HSE run on LaPbSOCl in Pm (remark: doubtful: the cell and its end members may not have kept one structure) finished: enthalpy of mixing ΔH_mix from the P21/m end members LaPbO2Cl and LaPbS2Cl = 55.59 meV atom⁻¹
r²SCAN run on La2Pb2SO3Cl2 in Pm (remark: doubtful: the cell and its end members may not have kept one structure) finished: enthalpy of mixing ΔH_mix from the P21/m end members LaPbO2Cl and LaPbS2Cl = 87.53 meV atom⁻¹